{"formula": "pristine W(110)", "case": "reaction Mo(CO)6 → Mo(CO)5* + CO* at a full inhibitor layer of butyltrihydroxysilane (bound by Si(nBu)(OH)3 → SiC4H11O3* + ½ H2; 5.4 per nm²), less one molecule per cell,, supercell area 1.48 nm², p_gas = 10 Pa", "xc": "transition-state theory on rev-vdW-DF2//r²SCAN+rVV10", "remark": "not checked against measurements; from a constrained structure, not a true saddle; the inhibitors move aside, over an unknown barrier; the reference layer relaxed to a lower form; with estimated vibrations", "Arrhenius activation energy of the reaction from the adsorbed state (250 °C) [eV]": 2.14, "log10 of the rate constant of the reaction from the adsorbed state in s⁻¹ (250 °C)": -10.6, "log10 of the forward rate per site in s⁻¹, ignoring the reverse reaction (250 °C)": -19.4}
{"formula": "the aqueous cleavage of the Si-O bond of SiF-O at a corner of the cage Si4O6, whose other corners bear H (a cluster model of SiO2) by acid hydrolysis with H3O⁺", "case": "3 further explicit waters, etchant at 1 mol/L, associative path", "xc": "ωB97M-V/SMD//B3LYP-D4", "remark": "this method missed its lab check; probably too high, as the hydronium must stay beside the bond", "gas-phase electronic part of the Gibbs energy barrier at 25 °C [kJ/mol]": 10.3, "continuum solvation part of the Gibbs energy barrier at 25 °C [kJ/mol]": -14.3, "zero-point part of the Gibbs energy barrier at 25 °C [kJ/mol]": 9.4, "thermal enthalpy part of the Gibbs energy barrier at 25 °C [kJ/mol]": -3.3, "entropic (-TΔS) part of the Gibbs energy barrier at 25 °C [kJ/mol]": 61.7}
{"formula": "H adatom on fcc Ir(111), one per surface cell", "case": "A = 102 Å² per surface cell", "xc": "r2SCAN", "mean Ir-H bond length between added atoms and the substrate [Å]": 1.58}
{"formula": "Ti(HN(CH3)2)(N(CH3)2)2(NH2)Cp adsorbed on N/Ti-terminated TiN(100)", "xc": "rev-vdW-DF2", "net Bader charge on the adsorbate [e]": -0.68, "work function change on adsorption (one adsorbate per 1.34 nm²) [eV]": -0.51, "highest harmonic wavenumber of the adsorbate [cm-1]": 3410}
{"formula": "Ga + Pd system (two neutral atoms in free space)", "case": "spin treatment: unrestricted, state: lowest found", "xc": "scalar-relativistic ωB97M-V", "remark": "unlike r2SCAN's", "net number of unpaired spins (1 Å apart)": 1}
{"formula": "w-Al0.67Sc0.33N:(Ti,C) with Ti substituting 2.08% of cations and C substituting 2.08% of anions", "case": "zero pressure, one Al31Sc16TiCN47 SQS", "xc": "PBEsol", "static permittivity perpendicular to c (at fixed strain)": 10.24, "static permittivity along c (at fixed strain)": 14.55}
{"formula": "bare MgO(100)", "case": "intact adsorbed HCOOH, coverage 0.71 per nm²", "xc": "r²SCAN on r²SCAN+rVV10 geometries", "remark": "at best metastable, as a reacted form is lower", "shift of the vacuum level by the adsorbate (relative to the adsorbate-free surface) [eV]": 0.40}
{"formula": "clean silicon (100) surface with p(2×2) dimer buckling", "case": "band of the umbrella of CH3 bonded to N (mixed with the antisymmetric deformation of CH3 bonded to Si; 2 modes per cell) at the reacting site after the step SiMe3(NMe2) → SiMe3* + NMe2*, 1.2 nm² surface cell", "xc": "r²SCAN+rVV10", "remark": "the product may have lower forms", "harmonic wavenumber of the band's lowest mode [cm-1]": 1427, "harmonic wavenumber of the band's highest mode [cm-1]": 1456}
{"formula": "InMe3 adsorbed on hydroxylated wurtzite ZnO(0001), with 5.6 bridging OH per nm²", "case": "coverage 0.92 per nm², reacted: split into InC2H6 (on O) and CH3 (on Zn), 1 In-C bond opened", "xc": "RPBE-D3//r²SCAN+rVV10", "remark": "not checked against measurements; the slab has an unscreened polarization field; other products may be lower", "reactive adsorption energy from the gas (negative if exothermic) [eV]": -2.34}
{"formula": "antiparallel-stacked SnS2 bilayer (interlayer sliding, AbC AcB → AbC BaC)", "case": "out-of-plane pressure of 4 GPa, stacking labeled bottom to top, anions in uppercase", "xc": "LDA", "remark": "not checked against measurements", "2D elastic constant C11 of one layer [N/m]": 77.5, "2D elastic constant C12 of one layer [N/m]": 18.6}
{"formula": "N + Ru system (two neutral atoms in free space)", "case": "vs. E_cm, classical scattering on the repulsive part of V(r), lowest state found", "xc": "scalar-relativistic MP2", "remark": "not checked against measurements", "momentum-transfer cross section (at 100 eV) [Å²]": 2.34, "momentum-transfer cross section (at 300 eV) [Å²]": 1.49, "momentum-transfer cross section (at 1000 eV) [Å²]": 0.753, "momentum-transfer cross section (at 3000 eV) [Å²]": 0.336}
{"formula": "AlMe2Cl adsorbed on bare bixbyite Y2O3(111)", "case": "undissociated, 0.52 molecules/nm²", "xc": "RPBE-D3//r²SCAN+rVV10", "remark": "not checked against measurements; partly dissociated, with a bond stretched by over 18%; counts from the monomer, though the vapour can be largely dimers", "adsorption energy (negative if bound) [eV]": -3.10}
{"formula": "Ru(0001)-p(2×2)-O (θ = 1/4, hcp sites)", "case": "C atom (bonded to O and Co, and to 3 Ru of the surface; one of 2 alike) of intact adsorbed CoCp(CO)2, at a coverage of 0.99/nm²", "xc": "PBEsol ΔSCF on r²SCAN+rVV10 geometries", "remark": "its lab check passed, but had no case like this", "core-level C 1s binding energy (from the Fermi level, calibrated to one measured line) [eV]": 285.60}
{"formula": "TiC", "sg": "Fm-3m", "case": "Cu migration by the vacancy mechanism, on Ti's site, paired with a vacancy of Ti, rich limits set by the pure elements or spontaneous vacancies, ignoring other compounds", "xc": "r2SCAN", "remark": "this method missed its lab check; a lower path may be missing; diffusion in real samples may be far faster", "activation energy of diffusion with equilibrium vacancies (Ti-rich) [eV]": 7.40, "activation energy of diffusion with equilibrium vacancies (C-rich) [eV]": 6.60}
{"formula": "otherwise clean GaN(10-10)", "case": "reaction OH* → O* + H* (decomposition of an adsorbed fragment; the group's H moves to a surface N atom that is three or more bonds from its site, and its O atom bonds to a surface Ga atom that is two bonds from its site) at two bonded surface atoms (Ga-OH and N-H), 1.32 nm² cell", "xc": "rev-vdW-DF2//r²SCAN+rVV10", "remark": "not checked against measurements", "reaction energy [eV]": 0.71, "reaction energy (to the product, at the best site found) [eV]": 0.27}
{"formula": "isolated slab with 6 metal-atom layers built from bulk P42/nmc ZrO2 in the (001) orientation", "case": "indices referred to a 3.6 × 3.6 × 5.2 Å cell, 1 O adsorbed as peroxide per 26 Å² surface cell on each side", "xc": "r²SCAN+rVV10", "remark": "not checked against measurements", "mean bond length in cation layer 1 (counted from the surface, mean of both faces) [Å]": 2.122, "mean bond length in cation layer 2 (counted from the surface, mean of both faces) [Å]": 2.139, "mean bond length in cation layer 3 (counted from the surface, mean of both faces) [Å]": 2.147}